Formula  Case  Theory  Remark  Result
gallium nitride GaN  Mn(Ga)-N(i) pair, charge +1, spin 2, about Cs symmetry, nucleus: Ga with 4 N at 1.94 to 1.97 Å, 3.16 Å from the atom with the most spin, mean of 2 alike  DD-PBE0 on HSE06 geometries  a state with opposed spins is lower; not HSE06's ground state; the sign means little, as η is near 1  ⁶⁹Ga nuclear quadrupole coupling eQV_zz/h 7.14 MHz
β-Ga2O3  Hf(Ga)-V(Ga) pair, charge 0, spin 1, on the Ga site with 4 O at a mean 1.84 Å and the Ga site with 4 O at a mean 1.84 Å, about C2h symmetry, nucleus: Ga with 4 O at 1.82 to 1.86 Å, 4.28 Å from the atom with the most spin, mean of 2 alike  r2SCAN on HSE06 geometries  -  ⁶⁹Ga nuclear quadrupole coupling eQV_zz/h 15.0 MHz; spin density integrated over the atom's Voronoi cell 0.000 electrons